Calculated properties

| crystal | system | method | minimum bond distance r_min(Cu–Cu) [angstrom] | longest Cu–Cu bond length [angstrom] | d(Cu–B_ads) [angstrom] | d(Cu–Cl_ads) [angstrom] |
|---|---|---|---|---|---|---|
| bare Cu(100) | surface Cu atom (bonded to 8 Cu, and to B and Cl of the adsorbate; 0.1 Å above the adsorbate-free surface's top heavy atom; one of 2 alike) beside intact adsorbed BCl3, coverage 0.99 per nm² | r2SCAN+rVV10 | 2.46 | 2.59 | 2.17 | 2.51 |